We ran GGA-PBEsol on Cd₂Cs₂I₅Br in I4/mmm (remark: doubtful: the cell and its end members may not have kept one structure) and found that its ΔH_mix relative to CsCdBr₃ (Pm3̄m) and CsCdI₃ (Pm3̄m) is 5.145 meV atom⁻¹.